Calculated properties

## CuSeO3 (P-1)
rVV10 results
remark: not the ground state
minimum optical phonon frequency ω<sub>min</sub> at the Γ point (imaginary modes negative): 83.20 cm-1